compound	case	theory	remark	activation barrier (from the adsorbed state) [eV]	transition-state energy (relative to the separated reactants) [eV]
dried amorphous SiO2, with strained, exposed Si and 1.4 free OH per nm²	reaction O-H* + PCl3 → O-PCl2* + HCl, 1.45 nm² cell	ωB97M-V//r2SCAN+rVV10	r2SCAN+rVV10 missed its lab check on barriers; one patch of a glass that a learned potential made; the slab has a lower form	1.52	0.86